Simulation summary

| formula | case | functional | remark | result |
|---|---|---|---|---|
| gas-phase reaction Ru(EtCp)(dmpd) + C6H5OH → Ru(OC6H5)(dmpd) + EtCpH | second reactant: a molecular model of a phenolic hydroxyl; surface modeled: an oxidised carbon mask, or a resist; EtCpH: 1-ethylcyclopentadiene, dmpd: 2,4-dimethylpentadienyl | ωB97M-V//ωB97X-D3(BJ) | not checked against measurements | molar reaction enthalpy Δ_rH at T = 298 K 206.2 kJ mol⁻¹; molar Gibbs energy change on reaction at 100 °C and a pressure of 1 bar 196.2 kJ mol⁻¹; molar Gibbs energy change on reaction at 200 °C and a pressure of 1 bar 194.4 kJ mol⁻¹; molar Gibbs energy change on reaction at 300 °C and a pressure of 1 bar 192.8 kJ mol⁻¹; molar Gibbs energy change on reaction at 400 °C and a pressure of 1 bar 191.4 kJ mol⁻¹ |
| gas-phase reaction Hf(CH3)2Cp2 + SiH(OSiH3)3 → Hf(Si(OSiH3)3)(CH3)Cp2 + CH4 | second reactant: a molecular model of a hydride; surface modeled: silica | r2SCAN-D4//ωB97X-D3(BJ) | not checked against measurements | molar reaction enthalpy Δ_rH at T = 298 K -31.5 kJ mol⁻¹ |
| gas-phase reaction Rh(EtCp)(cod) → Rh(cyclo[C(CH2)CHCHCHCH])(cod) + CH3 | cod: 1,5-cyclooctadiene | rev-vdW-DF2//PBE0-D3(BJ) | not checked against measurements | enthalpy change for the reaction at 298 K 311.8 kJ mol⁻¹ |
| gas-phase reaction Rh(allyl)(CO)2 + H2 → RhH(CO)2 + propene | - | PBE0-D3(BJ) | not checked against measurements | ΔH(298 K) of reaction 103.3 kJ mol⁻¹; ΔS of reaction at T = 298 K and p = 1 bar 75 J/(mol K) |
| gas-phase reaction Ge(NEt2)4 + NH3 → Ge(NH2)(NEt2)3 + HNEt2 | - | PBE0-D3(BJ) | not checked against measurements | ΔH(298 K) of reaction -3.2 kJ mol⁻¹; ΔS of reaction at T = 298 K and p = 1 bar 49 J/(mol K) |
| gas-phase reaction CH3NCH2 → CH2NCH2 + H | - | ωB97M-V//PBE0-D3(BJ) | not checked against measurements | enthalpy change for the reaction at 298 K 366.8 kJ mol⁻¹ |
| gas-phase reaction ScCp3 + HF → ScCp2F + CpH | - | ωB97M-V//PBE0-D3(BJ) | not checked against measurements | ΔH(298 K) of reaction -99.3 kJ mol⁻¹; reaction Gibbs free energy at 298 K and 1 bar -118 kJ mol⁻¹; reaction Gibbs free energy at 500 K and 1 bar -130 kJ mol⁻¹; reaction Gibbs free energy at 700 K and 1 bar -141 kJ mol⁻¹ |
| the gas-phase addition MoOCl4 + HI → Mo(OH)Cl4I | - | CCSD(T)//ωB97X-D3(BJ) | not checked against measurements | molar reaction enthalpy Δ_rH at T = 298 K 84.5 kJ mol⁻¹ |
| gas-phase reaction HfCl3(NEtMe) → HfHCl3 + MeN=CHMe | - | ωB97M-V//PBE0-D3(BJ) | not checked against measurements | ΔH(298 K) of reaction 207.7 kJ mol⁻¹; reaction Gibbs free energy at 298 K and 1 bar 159 kJ mol⁻¹; reaction Gibbs free energy at 500 K and 1 bar 123 kJ mol⁻¹; reaction Gibbs free energy at 700 K and 1 bar 86 kJ mol⁻¹ |
| gas-phase reaction Ni(iPr-dad)2 → Ni(iPr-dad) + iPr-dad | iPr-dad: 1,4-diisopropyl-1,4-diazabutadiene | ωB97M-V//PBE0-D3(BJ) | not checked against measurements; spin-contaminated; a ground state's spin is unsure | enthalpy change for the reaction at 298 K 241.4 kJ mol⁻¹ |
| gas-phase reaction WO2HBr → WO2 + HBr | - | CCSD(T)//PBE0-D3(BJ) | not checked against measurements | ΔH(298 K) of reaction 358.0 kJ mol⁻¹ |
| gas-phase ligand exchange between NiCl2 and Al(CH3)3 to form Ni(CH3)Cl and Al(CH3)2Cl | - | PW6B95-D3(BJ)//ωB97X-D3(BJ) | not checked against measurements | molar reaction enthalpy Δ_rH at T = 298 K -13.0 kJ mol⁻¹ |